First-principles data

compound, symmetry, functional, absolute c-axis piezoelectric strain coefficient d_33 [pC/N]
chalcopyrite LiAlTe2, -, "r²SCAN+rVV10, for one domain at 0 K", 0.0
zinc-blende ZnSe, F-43m, "r²SCAN, for one domain at 0 K", 0.0
ordered Mg0.75Cd0.25Te, #215, "r²SCAN+rVV10, for one domain at 0 K", 0.0
Zn3MnS4, #121, "r²SCAN, for one domain at 0 K", 0.0
La4Ga6O15, #46, "r²SCAN, for one domain at 0 K", 0.0
LiNiCoF6, P42nm, "r²SCAN+U, for one domain at 0 K", 0.8
Mg3MnS4, P-43m, "r²SCAN, for one domain at 0 K", 0.0
zinc-blende BeS, #216, "r²SCAN, for one domain at 0 K", 0.0
Ag2ZnGeS4, #31, "r²SCAN, for one domain at 0 K", 5.0
BaGeSi3O9, #188, "r²SCAN, for one domain at 0 K", 0.0
BaMnTeO6, #149, "r²SCAN, for one domain at 0 K", 0.0
SrLaFeSnO6, #4, "r²SCAN+U, for one domain at 0 K", 0.0
sodalite-type Ca4Al6O13, -, "r²SCAN, for one domain at 0 K", 0.0
ordered MgTe0.8S0.2, #119, "r²SCAN+rVV10, for one domain at 0 K", 0.0